Computed values

| Formula | System | Method | Remark | Net Sc growth per cycle (200 °C) [atoms/nm²] |
|---|---|---|---|---|
| thermal ALD of ScSi on Sc/Si-terminated ScSi(010) (axes c < a < b) from Sc(MeCp)3, then SiH3N(CH3)2 | doses: 10 Pa for 2 s then 100 Pa for 10 s, with 5 s purges | a mean-field microkinetic model on r2SCAN+rVV10//rev-vdW-DF2 (worse than guessing on published processes) | this model missed its lab check; the model has no silicide that is richer in Si; growth from the precursor alone may be false; the precursor already loosens a ligand as it lands; the model has no sink for the precursor's carbon, so any that stays limits growth; no growth of ScSi, with solid C favoured; that may be false, as this functional puts deposition too far uphill | 0.00 |